Simulation summary

Compound, Space group, Case, Functional, Remark, Result
zinc selenite, No. 62, interstitial hydrogen atom, HSE06 hybrid DFT, further charges may be stable, transition level ε(-/+) measured from the VBM 3.17 eV; transition level ε(-/+) measured down from the CBM 2.01 eV
MnNa2O8S2, No. 15, "(11-1) face, outermost layer Na, subsurface O, O and SO2", r2SCAN+U, -, computed Eg(surface) 4.55 eV
R-niobium pentoxide, No. 12, "neutral oxygen vacancy, O-rich chemical potentials, position 4i, (x, y, z) = (0.15, 0, 0.51)", r2SCAN meta-GGA, -, energy of formation 4.28 eV
AgVF6, P42/mcm, "(102) surface, ending in F over F and F", r2SCAN meta-GGA, -, mean in-plane tensile surface stress 0.5 N/m